DFT results

amorphous InGaZnO4, O atom (neighbours Zn at 1.89 Å (which has 4 O), Ga at 1.97 Å (4 O), In at 2.37 Å (6 O), In at 2.37 Å (6 O); 1.89 Å from the defect) at an O vacancy (charge 0; the missing O was bonded to 1 In and 2 Ga; nearest metals Ga at 1.6 Å, Ga at 1.8 Å, In at 2.3 Å, Zn at 2.9 Å and Zn at 3.0 Å) / r²SCAN with half a core hole (remark: such values missed their lab check; a learned potential made the glass) / defect-induced shift of the same atom's O K-edge onset: -0.54 eV / O K-edge absorption centroid shift relative to the same atom without the defect: -0.40 eV